Calculated properties

crystal, symmetry, case, method, remark, result
C on O's site with added H near the interface of amorphous Al2O3 on β-Ga2O3(-201), -, 3.4 Å from interface 1 on the β-Ga2O3 side, TASK, one site in one model; the same calculation in HSE06 missed its lab check, transition level above valence band of β-Ga2O3 (+1/-1) 1.92 eV
the reaction (CH3)3CNH2* → (CH3)3CNH* + H* on Mo(110) precovered with 5.3 Br per nm², -, 1.12 nm² cell, optB88-vdW//rev-vdW-DF2, "the same calculation in rev-vdW-DF2 missed its lab check on clean surfaces' barriers; the layer rearranges into a higher form than its reference, and a lower one may exist; any barrier to entering the layer is left out", energy of the transition state relative to the gas-phase reactant 0.06 eV
low-density amorphous InGaZnO4 (mass density 5.53 g/cm³) containing an H_i defect, -, sample average, r2SCAN + transition-state theory, "a learned potential made the glass; the activation energy is too high, to judge by measurements", "log10 of the defect's diffusivity in cm²/s (at 100 °C, Fermi level at the conduction band minimum, with trapping at charge -1) -18.2; log10 of the defect's diffusivity in cm²/s (at 200 °C, Fermi level at the conduction band minimum, with trapping at charge -1) -14.8; log10 of the defect's diffusivity in cm²/s (at 300 °C, Fermi level at the conduction band minimum, with trapping at charge -1) -12.5"
"aqueous Si(OH)3-OSi(OH)3 + HF reaction (Si–O cleavage, SiO2 cluster model)", -, "no added explicit waters, c(etchant) = 1 mol dm⁻³, via an associative pathway", ωB97M-V/C-PCM//B3LYP-D4, this method missed its lab check; the change with temperature is unreliable, "log10 of the Eyring rate per bond in s⁻¹ (80 °C, 1 mol/L of etchant) -3.0"
amorphous oxide with a metal composition of In:Ga:Zn = 1:3:6, -, "Zn atom (bonded to 4 O; 3.78 Å from the defect) at an O vacancy (charge 0; the missing O was bonded to 2 Ga and 2 Zn; nearest metals Ga at 1.5 Å, Zn at 1.6 Å, Zn at 2.3 Å, Ga at 2.7 Å and Ga at 3.5 Å)", r2SCAN, not checked against measurements; a learned potential made the glass; with the core hole its sign may differ, initial-state Zn 1s binding-energy shift (relative to its element's mean in the defect-free film) -0.16 eV; initial-state Zn 1s binding-energy shift (relative to the same atom without the defect) -0.13 eV
cleavage of SiHCl3* into SiCl3* + H* on a CoSi2(111) slab terminated by Si and pre-covered by 0.7 iPr-dad per nm², -, "1.49 nm² cell, iPr-dad: 1,4-diisopropyl-1,4-diazabutadiene", optB88-vdW//rev-vdW-DF2, the same calculation in rev-vdW-DF2 missed its lab check on clean surfaces' barriers; DFT didn't follow the whole path, activation barrier from the adsorbed reactant 0.58 eV; energy of the transition state relative to the gas-phase reactant -0.06 eV
"initially bare 4H-SiC(11-20), after adsorbing 22.4 H per nm²", -, 1.07 nm² cell, r2SCAN+rVV10, "a rebuilt layer, which a real surface needn't reach", mean Bader charge before the modification (surface C bonded to 1 H of the added atoms) -2.80 e; mean Bader charge after the modification (surface C bonded to 1 H of the added atoms) -2.20 e; mean length of the intact back bonds to Si before the modification (surface C bonded to 1 H of the added atoms) 1.820 Å; mean length of the intact back bonds to Si after the modification (surface C bonded to 1 H of the added atoms) 1.868 Å
Re adatom on bare TiC(100), -, unreacted with the surface, RPBE, the same calculation in r2SCAN+rVV10 missed its lab check, binding energy against the free atom (positive if bound) 3.98 eV
amorphous oxide of In and Zn in the atomic ratio 1:3, -, "Zn atom (with a share of the trapped electrons; neighbours O at 2.06 and 2.08 Å; H at 1.60 Å; nearest metal Zn at 2.61 Å; 1.48 Å from the defect) at an O vacancy with one H 2.5 Å away (charge -1; as H on metal; the missing O was bonded to 1 In and 3 Zn; the metals nearest to the vacant site are Zn at 1.5 Å, Zn at 1.7 Å, In at 2.1 Å, Zn at 2.1 Å and Zn at 3.1 Å)", r2SCAN, "not checked against measurements; a learned potential made the glass; it may ionize in a larger cell; metals trap two of the electrons, and in HSE06 such forms are almost never as stable as charge +1; without the cell's charged background, about 0.2 eV higher per unit of positive charge; with the core hole its sign may differ", initial-state Zn 1s binding-energy shift (relative to its element's mean in the defect-free film) 1.25 eV; initial-state Zn 1s binding-energy shift (relative to the same atom without the defect) 1.01 eV
V_Ge near the SiO2/Si0.75Ge0.25(110) interface with Si0.75Ge0.25 coherently strained to Si, -, "2.9 angstroms inside the Si0.75Ge0.25 from interface 1, at a site with 1 Ge and 3 Si bonds", HSE06, one site in one model; one charge is only metastable; the defect moves or rebonds away from this site; not converged with the cell's size; this method missed its lab check; includes rebonding, mass-weighted displacement ΔQ between the charge states (+2/0) 14.7 amu^½ Å
amorphous oxide of In and Ga in the atomic ratio 1:1, -, "O atom (bonded to 2 In and 1 Ga; 3.05 Å from the defect) at an O vacancy (charge 0; the missing O was bonded to 1 In and 2 Ga; nearest metals Ga at 1.4 Å, In at 1.9 Å, Ga at 2.2 Å, In at 3.6 Å and Ga at 3.7 Å)", r2SCAN, such values missed their lab check; a learned potential made the glass, quadrupole coupling C_Q of ¹⁷O 2.12 MHz; field-gradient asymmetry η 0.82
β-Si3N4(0001) with NH2 and NH coverages of 6.0 and 6.0 nm⁻², -, "band of the antisymmetric Si-N stretch of NH2 bonded to two Si (mixed with the bend of NH bonded to two Si; 2 modes per cell) at the reacting site after the step N-MoF5* + N2H4 → N-MoF4(NHNH2)* + HF (earlier: MoF6 binds at N-H and loses F as HF; one surface proton had also moved), 1.5 nm² per periodic cell", PBEsol, "such values missed their lab check in r2SCAN+rVV10; the product may have lower forms; less sure, as it couples to atoms that were held", harmonic wavenumber (intensity-weighted mean) 737 cm-1
chromium adatom on free-standing single-layer 1T-HfS2, -, -, r2SCAN+rVV10, not checked against measurements, formation energy when neutral (from bcc Cr) 1.34 eV
cubic yttria, Ia-3, "In_Y, Wyckoff 8a site, 6-fold coordinated by O, mean neighbour distance 2.28 Å", HSE06, a charge may not be stable; a further charge may be stable, highest stable charge 0.00 e
w-aluminum nitride, -, "V_Al–Ca_Al center, total magnetic moment 1 μB for q = -1 and 2 μB for q = -2, metastable configuration at q = -1", DD-r2SCAN, may be a broken-symmetry spin state; the pair isn't bound at some charges, mass-weighted displacement ΔQ between the charge states (-1/-2) 1.37 amu^½ Å; largest displacement of an atom between the charge states (-1/-2) 0.12 Å
HfO2, Pca21, "Mg on Hf's site next to a vacancy of O, charge +1, spin 1/2, on the O site with 3 Hf at a mean 2.10 Å, about C1 symmetry, nucleus: Mg with 6 O at 2.05 to 2.27 Å, part of the defect, 2.24 Å from the atom with the most spin", DD-PBE0 on HSE06 geometries, this charge is never the stable one; the electron may be partly the host's own; the isotropic part lacks core polarization, isotropic ²⁵Mg hyperfine coupling a 1.57 MHz; axial ²⁵Mg hyperfine coupling b (A∥ = a + 2b) -0.27 MHz
zinc-blende boron arsenide, -, Mn_i, r2SCAN, -, "distance from the Mn atom to its nearest neighbour, B (charge +2) 2.12 Å; distance from the Mn atom to its nearest neighbour, B (charge +1) 2.10 Å"
rutile titania, -, "Tc_Ti, charge +2, spin 1/2, about C2 symmetry, nucleus: O with 3 Ti at 1.90 to 2.04 Å, 3.57 Å from the atom with the most spin, mean of 2 alike", r2SCAN on HSE06 geometries, -, net spin on the atom (in its Voronoi cell) 0.002 electrons
"attack of the HO2⁻ anion on the Si-N bond of the silicon nitride model cluster SiH(OH)2-NHSiH3 in aqueous solution, cleaving it with the O-O bond of the anion preserved", -, "with 3 extra explicit water molecules and 1 M etchant, via an associative route", r2SCAN-D4/SMD//B3LYP-D4, this method missed its lab check, Gibbs energy of the product complex relative to the separated reactants (25 °C) -35.5 kJ/mol
"O-precovered Ru(0001) (0.25 ML, hcp sites, 2×2)", -, "C atom (bonded to 3 H and C; one of 8 alike) of intact adsorbed Hf(NEt2)4, coverage 0.57 × 10¹⁴ cm⁻²", r2SCAN on r2SCAN+rVV10 geometries, -, Bader charge of C (ground state) -0.03 e; range of the initial-state C 1s shifts over the like atoms (highest less lowest) 0.26 eV
"SiH3SiH2SiH2/HfSi(210) (Si termination, lattice parameters b < c < a)", -, -, rev-vdW-DF2, this method missed its lab check; an adsorbate has partly split, formation energy (against SiH4(g) and H2(g)) -2.40 eV
amorphous oxide of Ga and Zn in the atomic ratio 1:1, -, "36 Zn atoms, undefected host, quenched structure no. 6", r2SCAN, such values missed their lab check; a learned potential made the glass, mean size of the quadrupole coupling C_Q of ⁶⁷Zn (over all) 20.9 MHz; mean size of the quadrupole coupling C_Q of ⁶⁷Zn (over the 32 bonded to 4 O) 20.6 MHz; mean size of the quadrupole coupling C_Q of ⁶⁷Zn (over the 3 bonded to 5 O) 16.4 MHz
bare Al(111) slab, -, "F atom (bonded to Al of the surface; one of 2 alike) of reacted NF3 (split into N (on Al) and 3 × F (on Al)), coverage 0.91 × 10¹⁴ cm⁻²", r2SCAN+rVV10, other products may be lower, bond length F-Al (to the surface) 1.66 Å; height above the adsorbate-free surface's top heavy atom 2.7 Å
"TiO2 (anatase, 16 f.u.) with 2 of the Ti sites occupied by Nd and 1 of the O sites vacant", -, "stress-free Pm cell, most stable ordering found, in the frame of the ideal anatase cell with a ≤ b", LDA, the same calculation in PBEsol on the r2SCAN+rVV10 structure missed its lab check; the anatase cell is partly reconstructed; functionals give different space groups, optical permittivity along a 6.48; optical permittivity along b 6.10; optical permittivity along c 5.81
reactant complex of the gas-phase abstraction MoH2(EtCp)2 + NH2 → MoH(EtCp)2 + NH3, -, S = 1/2, PBE0-D3(BJ)//ωB97X-D3(BJ), not checked against measurements, enthalpy at 298 K relative to the separated reactants -16.1 kJ/mol
bare Cu(111) slab, -, "C atom (in C2H6Al; bonded to 3 H and Al; one of 2 alike) of the adsorbed product of the step AlMe3 → AlMe2* + Me*, coverage 1.14 × 10¹⁴ cm⁻²", r2SCAN on r2SCAN+rVV10 geometries, the product may have lower forms, "Bader charge of C (ground state) -0.66 e; Bader charge of C (with the core hole, counting its charge) -1.33 e; adsorbate's gain of Bader electrons with the core hole (which overstates the charge transfer) 0.55"
SiO2/Si(001) stack under +1.5% biaxial strain (tensile), -, Si atom (bonded to 1 O at 1.66 Å and 3 Si at 2.34 to 2.39 Å; 2.4 Å from the defect's centre; 3.5 Å into the Si from the interface) at a Si vacancy (charge +2; 2.1 Å into the Si from the interface) in a stack, PBEsol ΔSCF on HSE06 geometries, atoms' shifts narrowly missed their lab check; one small model of the interface; atoms move off their sites; the frozen core made Si's shifts 12% too large in test molecules, core-level Si 2p binding-energy shift (relative to the mean line inside the Si without the defect) 1.33 eV; initial-state part of the Si 2p shift (relative to the mean line inside the Si without the defect) 1.19 eV; final-state (screening) part of the Si 2p shift (relative to the mean line inside the Si without the defect) 0.14 eV
a bilayer of HfSSe (Se-Hf-S from the bottom) on HfSSe (S-Hf-Se from the bottom) in AbC BcA stacking, -, "sites lettered from the bottom, anions in capitals", optB86b-vdW, not checked against measurements, valence band maximum relative to the vacuum above -5.822 eV; conduction band minimum relative to the vacuum above -5.223 eV
polar orthorhombic (Pca21) ZrO2 with Ti on 12.5% of the cation sites, -, "(001) film at -2% biaxial strain, one quasi-random Zr28Ti4O64 cell, lowest unconstrained path found for polarization reversal in 32 formula units", LDA, not checked against measurements; the path passes a structure below both polar states, switching barrier 21.6 meV per formula unit
gaseous SnPhCl3, -, name: trichloro(phenyl)tin, binary-encounter-Bethe (BEB) theory on G0W0 levels//ωB97X-D3(BJ), not checked against measurements, electron energy at the peak of the ionization cross section 69 eV
amorphous In-Ga oxide (In:Ga = 1:5), -, "Ga atom (bonded to 4 O; 3.40 Å from the defect) at an O vacancy holding one H (charge -1; as H on metal; the missing O was bonded to 1 In and 2 Ga; nearest metals Ga at 1.6 Å, In at 1.7 Å, Ga at 2.2 Å, Ga at 3.3 Å and In at 3.4 Å)", LAK on r2SCAN geometries, "such values missed their lab check; a learned potential made the glass; metals trap two of the electrons, and in HSE06 such forms are almost never as stable as charge +1; includes a lasting rearrangement of the glass", quadrupole coupling C_Q of ⁷¹Ga 13.6 MHz
Pb2ZrTiO6, R3m, "Cr on Pb's site, on the 3a site with 9 O neighbours at a mean 2.77 Å", r2SCAN, a lower state may be missing, "unpaired electrons (charge +4) 0.0; unpaired electrons (charge +3) 1; unpaired electrons (charge +1) 3; unpaired electrons (charge 0) 4; unpaired electrons (charge -1) 3; local moment on the Cr atom (charge +3, in its PAW sphere) 1.05 μB"